Simulation summary

Crystal & Space group & Theory & E_form [eV/atom] \\
\hline
Os2Si & P-3m1 & r²SCAN+rVV10 & 0.0 \\
Fe7Co9 & Pm-3m & DFT-r2SCAN & -0.2 \\